Within r²SCAN+rVV10, a shorted capacitor of polar (Pca21) Hf0.5Zr0.5O2 (001) between N-ended TiN(111) electrodes (8 cation planes thick, ordered alloy, rock-salt TiN strained to fit the film, abrupt single-domain model, polarization counted from cubic fluorite, with 1 O added for each outermost cation at its top interface, polarized toward the top interface, planes counted from the interface that the polarization points away from) (remark: not checked against measurements; an electrode reconstructed) is found to have a density of states at the Fermi level in cation plane 1 of 0.00033 per eV per cation, a density of states at the Fermi level in cation plane 2 of 1.9e-05 per eV per cation, a density of states at the Fermi level in cation plane 3 of 1.2e-06 per eV per cation, a density of states at the Fermi level in cation plane 4 of 1.1e-07 per eV per cation, a density of states at the Fermi level in cation plane 5 of 2.3e-07 per eV per cation and a density of states at the Fermi level in cation plane 6 of 2.8e-06 per eV per cation.

Within harmonic transition-state theory on rev-vdW-DF2, CH3N(CH3)CH2CHNCH3(ads) → CH3N(CH3)CH2CHNCH2(ads) + H(ads) on Al-terminated NiAl(100) (remark: this method missed its lab check on barriers) is found to have a log10 of the forward rate constant in s⁻¹ (200 °C) of 7.1, a log10 of the forward rate constant in s⁻¹ (300 °C) of 8.2, a log10 of the forward rate constant in s⁻¹ (400 °C) of 8.9, a log10 of the backward rate constant in s⁻¹ (300 °C, per site at unit coverages) of 6.5 and a log10 of the reaction probability per collision from the gas (300 °C) of 0.0.

Within r²SCAN+rVV10//rev-vdW-DF2, HCOOH(ads) → CHOH(ads) + O(ads) on Mo(321) at a F precoverage of 10.8 nm⁻² (slab area 1.11 × 10⁻¹⁴ cm² per cell) (remark: not checked against measurements) is found to have a reaction energy (each species adsorbed separately) of -0.64 eV.

Within r²SCAN+rVV10, a short-circuited capacitor of tetragonal P4mm KNbO3(001) with VN(001) electrodes (17 cation planes thick, ending in KO, rock-salt VN strained to fit the film, started as one domain, polarity named as it started, planes counted from the interface that the polarization points away from) (remark: not checked against measurements; the film split into two opposed domains, so its polarization and field are only means) is found to have an out-of-plane polar cation-anion offset in cation plane 1 of 0.50 Å, an out-of-plane polar cation-anion offset in cation plane 2 of 0.24 Å, an out-of-plane polar cation-anion offset in cation plane 3 of 0.15 Å, an out-of-plane polar cation-anion offset in cation plane 4 of 0.19 Å, an out-of-plane polar cation-anion offset in cation plane 5 of 0.10 Å and an out-of-plane polar cation-anion offset in cation plane 6 of 0.14 Å.

gaseous NiCl2(NH3) (name: amminedichloronickel) was studied in G0W0@ωB97X-D3(BJ)//ωB97X-D3(BJ) (remark: not checked against measurements), where its binding energy of occupied level 1 (counted from the highest, with levels of like energy grouped) equals 10.4 eV, its binding energy of occupied level 2 (counted from the highest, with levels of like energy grouped) equals 10.7 eV, its binding energy of occupied level 3 (counted from the highest, with levels of like energy grouped) equals 10.8 eV, its binding energy of occupied level 4 (counted from the highest, with levels of like energy grouped) equals 11.0 eV, its binding energy of occupied level 5 (counted from the highest, with levels of like energy grouped) equals 11.2 eV and its binding energy of occupied level 6 (counted from the highest, with levels of like energy grouped) equals 11.2 eV.

An O atom (bonded to 1 In and 2 Ga; 3.44 Å from the defect) at an O vacancy (charge +2; the missing O was bonded to 1 In and 1 Ga; nearest metals In at 2.3 Å, Zn at 2.9 Å, Ga at 3.1 Å, In at 3.2 Å and In at 3.3 Å) in amorphous InGaZnO4 (cooled at 3 K/ps) was studied in HSE06 on r²SCAN geometries (remark: such values missed their lab check; a learned potential made the glass; includes a lasting rearrangement of the glass), where its quadrupole coupling C_Q of ¹⁷O equals -3.83 MHz.

Within transition-state theory with Eckart tunneling on PW6B95-D3(BJ)//ωB97X-D3(BJ), the reaction of Ta(CH3)3Cl2 with HI to form Ta(CH3)2Cl2I and CH4 in the gas phase (remark: the same calculation in ωB97M-V missed its lab check on rates) is found to have a log10 of the rate constant in cm³ molecule⁻¹ s⁻¹ (100 °C, high-pressure limit) of -18.2, a log10 of the rate constant in cm³ molecule⁻¹ s⁻¹ (200 °C, high-pressure limit) of -17.2, a log10 of the rate constant in cm³ molecule⁻¹ s⁻¹ (300 °C, high-pressure limit) of -16.6 and a log10 of the rate constant in cm³ molecule⁻¹ s⁻¹ (400 °C, high-pressure limit) of -16.1.

Within r²SCAN+rVV10, polar o-ZrO2 co-doped on the cation sublattice with Al (3.12%) and V (3.12%) (σ = 0, Zr30AlVO64 SQS (one configuration), homogeneous P reversal through Pbcm, O anions traversing the metal planes) is found to have a volume per cation site (at the transition state) of 32.71 Å³ and a theoretical band gap (at the transition state) of 1.98 eV.

Within r2SCAN, the recoil ejection of SiI from the surface of H-terminated Si(111) (initially one H per surface Si) with 5.2 H atoms per nm² replaced by I (recoil group: whole SiI, direction: outward normal, Si-Si bonds to surface: 3, depth of group's Si below highest atom: 2.45 Å, cell: 1.15 nm², temperature: 0 K) (remark: Bader's method divides the host's own bonds unreliably) is found to have a Bader charge of the kicked Si (before the kick) of 0.32 e and a mean Bader charge of the Si bonded to it (before the kick) of 0.06 e.

A rhodium interstitial defect in V2AlC (vanadium aluminum carbide) [P63/mmc] was studied in r2SCAN (remark: not checked against measurements), where its solution energy (against bulk Rh) equals 2.07 eV.

Interstitial As in Zn2SnO4 [P4122] was studied in HSE06 (remark: a lower state may be missing; the host's gap may be too narrow; this method missed its lab check), where its transition level above valence band (+3/+1) equals 2.87 eV and its transition level below conduction band (+3/+1) equals 0.45 eV.

Within r2SCAN, a defect pair of a tin atom occupying a hafnium lattice site and a carbon atom occupying an oxygen lattice site in monoclinic hafnium oxide (O sublattice position coordinated by 3 Hf atoms, mean separation 2.08 Å, total spin magnetization 1 μB (charge state +3), 0 μB (charge state +2)) (remark: it has rearranged away from the named sites; one charge is never the lowest (negative U); the host also self-traps holes; such energies were too low in their lab check) is found to have a vertical emission energy if radiative (hole capture at charge +2) of 0.37 eV and a vertical photoionization energy (hole release from charge +3) of 2.78 eV.

Within RPBE on r²SCAN+rVV10 geometries, (001)-oriented polar orthorhombic HfO2 (space group Pca2_1) between short-circuited zirconium-terminated ZrN(111) electrodes (film thickness 8 cation planes, misfit strain taken up by rock-salt ZrN, sharp interfaces, no domain walls, P measured from cubic fluorite) (remark: the same calculation in r2SCAN+rVV10 missed its lab check; the electrode is strained by up to 6.9%; includes any change in the interface's bonding) is found to have a change in the electron barrier on polarization switching (pointing away from the electrode minus toward it) of 0.43 eV.

Within PBEsol on r²SCAN geometries, Be migration by the interstitial mechanism in TaN [P-62m] (remark: not checked against measurements) is found to have a migration barrier (along [001]) of 0.93 eV and a migration barrier (in all three dimensions) of 2.08 eV.

rupture of the silicon–carbon bond of the low-k organosilicate model compound Si(OH)3-CH3 by the F⁻ anion in an aqueous medium (6 added explicit waters, c(etchant) = 1 mol/L, along the associative path) was studied in ωB97M-V/SMD//B3LYP-D4 (remark: this method missed its lab check), where its gas-phase electronic part of the Gibbs energy barrier at 25 °C equals 37.4 kJ/mol, its continuum solvation part of the Gibbs energy barrier at 25 °C equals 67.8 kJ/mol, its zero-point part of the Gibbs energy barrier at 25 °C equals -2.5 kJ/mol, its thermal enthalpy part of the Gibbs energy barrier at 25 °C equals 0.1 kJ/mol and its entropic (-TΔS) part of the Gibbs energy barrier at 25 °C equals 50.5 kJ/mol.

the transfer of one H atom from adsorbed C6H6 to the Pt(111) surface to leave adsorbed cyclo[CCHCHCHCHCH] was studied in rev-vdW-DF2 (remark: not checked against measurements), where its reaction energy (each species adsorbed separately) equals 0.90 eV.

A strontium atom occupying a germanium lattice site in cristobalite-like germanium diselenide [I-42d] (optimal growth conditions for doping, Sr at -4.87 eV and Ge at -0.9 eV on a chemical-potential scale where the pure elements are 0) was studied in r²SCAN+rVV10 with HSE06 band edges (remark: not converged with the cell's size; an unsure finite-size correction; not checked against measurements), where its formation energy with Fermi level at valence band top (charge +4) equals 1.91 eV and its formation energy with Fermi level at valence band top (charge +3) equals 1.82 eV.

gaseous MoMeF3 (name: trifluoro(methyl)molybdenum) was studied in binary-encounter-Bethe (BEB) theory on G0W0 levels//ωB97X-D3(BJ) (remark: not checked against measurements), where its peak total electron-impact ionization cross section equals 11.4 Å² and its electron energy at the peak of the ionization cross section equals 96 eV.

A Zn atom (bonded to 4 O; 2.45 Å from the defect) at interstitial H (charge +1; as a hydroxyl; nearest metals Zn at 2.4 Å, Zn at 2.5 Å, Zn at 2.5 Å, In at 2.6 Å and In at 2.7 Å) in amorphous In-Ga-Zn oxide (In:Ga:Zn = 5:1:3) was studied in HSE06 on r²SCAN geometries (remark: such values missed their lab check; a learned potential made the glass; the structure isn't a minimum in HSE06; includes a lasting rearrangement of the glass), where its quadrupole coupling C_Q of ⁶⁷Zn equals -22.9 MHz.

Within PBEsol, randomly placed Mo atoms on Cu sites in Cu [Fm-3m] (2.9 per 100 lattice sites, begun with parallel moments) (remark: relaxed without spin) is found to have a density of 9.35 g/cm³ and a volume change from the perfect crystal with as many sites (uncertain by 0.5 points or more) of 1.6 %.

A Zn atom (bonded to 5 O; 3.93 Å from the defect) at interstitial H (charge +1; as a hydroxyl; nearest metals Zn at 2.5 Å, Ga at 2.5 Å, Ga at 2.6 Å, Zn at 2.6 Å and Ga at 2.7 Å) in a-In–Ga–Zn–O with cation ratio In:Ga:Zn = 1:4:1 was studied in HSE06 on r²SCAN geometries (remark: such values missed their lab check; a learned potential made the glass), where its quadrupole coupling C_Q of ⁶⁷Zn equals -29.0 MHz.

A defect pair of an yttrium atom occupying a zirconium lattice site and a tungsten atom occupying a hafnium lattice site in HfZrO4 (HZO) [Pc] (polar o-phase, alternating Hf and Zr (001) layers, charge state -1, total spin S = 1, near-C1 point symmetry) was studied in HSE06, where its net spin on all the Hf atoms equals 0.02 electrons, its net spin on all the O atoms equals 0.41 electrons, its net spin on all the W atoms equals 1.51 electrons, its net spin on all the Y atoms equals 0.00 electrons and its net spin on all the Zr atoms equals 0.05 electrons.

Within RPBE on r²SCAN geometries, Rh on N's site in TiN [Fm-3m] (rich limits set by the pure elements or spontaneous vacancies, ignoring other compounds) (remark: not checked against measurements) is found to have a solution energy (Ti-rich, Rh from bulk Rh) of 3.98 eV and a solution energy (N-rich, Rh from bulk Rh) of 5.74 eV.

A sodium atom occupying a magnesium lattice site in MgO (magnesium oxide) [Fm-3m] (total magnetic moment 1 μB for q = 0 and 0 μB for q = -1) was studied in DD-r²SCAN (remark: such values missed their lab check), where its vertical emission energy if radiative (electron capture at charge 0) equals 5.80 eV and its vertical photoionization energy (hole release from charge 0) equals 2.82 eV.